optB88-vdW//rev-vdW-DF2 run on MoO(C6H6)(ads) on Mo(110) (remark: the same calculation in rev-vdW-DF2 missed its lab check) finished: formation energy (against Mo(s), CH4(g), H2O(g) and H2(g)) = 3.31 eV